DFT results

HSE06 hybrid DFT predicts that Ga substituting for B in AlB2-type zirconium diboride (1/16 substitution) has a D(E) averaged from about 0.4 eV below to about 0.4 eV above E_F of 0.094 states/eV per atom.